formula  space group  method  result
Nd2NI3  C2/m  r2SCAN+rVV10  electron effective mass along b 0.69 m₀; electron mass 12° off the a-axis 1.4 m₀; effective electron mass at 12° to the ab-plane normal 2.5 m₀
Ga2In2Mg3  P-1  DFT-r2SCAN  density of states at the Fermi level 0.35 per eV per atom
CrFrF5  Pnma  r2SCAN+U  magnetic moment 0.00 μ_B/atom
Y3SnS2  Immm  DFT-r2SCAN  Fermi-level DOS projected onto Y 4d orbitals (per eV per Y atom) 0.48; Fermi-level DOS projected onto Sn 5s orbitals (per eV per Sn atom) 0.004; Fermi-level DOS projected onto Sn 5p orbitals (per eV per Sn atom) 0.22; Fermi-level DOS projected onto S 3p orbitals (per eV per S atom) 0.056
Au2RhBa6O  P21/c  DFT-r2SCAN  electronic density of states N(EF) with SO coupling 0.65 per eV per atom
Ir2YK3O9  P63/mmc  DFT-r2SCAN  effective mass of electrons in the (001) plane 2.1 m₀; me* along c 2.4 m₀
Zr3Sc13  Amm2  DFT-r2SCAN  mean Sc Bader volume 19.8 Å3; mean Zr Bader volume 43.9 Å3
La3Au4Al2  C2/m  DFT-r2SCAN  mean La Bader volume 22.3 Å3; mean Au Bader volume 30.9 Å3; mean Al Bader volume 11.8 Å3
CdPbF6  R-3  r2SCAN shifted to the HSE06 gap  index of refraction at 589 nm for light polarized perpendicular to the c-axis 1.59; n (E ∥ c, λ = 589 nm) 1.60
PtAs  P-3m1  DFT-r2SCAN  ρλ along the worst axis 15.6 ×10⁻¹⁶ Ω m²
SnAgK2Br6  I4/m  r2SCAN+rVV10  EFG Vzz (K) -1.09 ×10²¹ V/m²; K quadrupolar asymmetry parameter ηQ 0.00; K quadrupolar coupling constant CQ (absolute value) 1.58 MHz; highest K NQR frequency 0.792 MHz; EFG Vzz (Ag) 1.66 ×10²¹ V/m²; Ag quadrupolar asymmetry parameter ηQ 0.00
PaThCo2O8  I-4m2  DFT-HSE06  calculated minimum direct band gap 2.27 eV; calculated electronic band gap Eg with SOC included 2.06 eV
Rb3ICl2  P-3m1  r2SCAN+rVV10  effective mass of electrons in the (001) plane 0.43 m₀; me* along c 0.39 m₀
HfYP2  R-3m  DFT-r2SCAN  interband imaginary permittivity ε″ at 3 eV 11; interband imaginary permittivity ε″ at 5 eV 9.8
SnGa3Pt2Sc2  Cm  DFT-r2SCAN  ε′(633 nm) 2.6; imaginary relative permittivity (2nk) at 633 nm 24
Ga2Mg3Sr2  C2/m  DFT-r2SCAN  bulk modulus K 34 GPa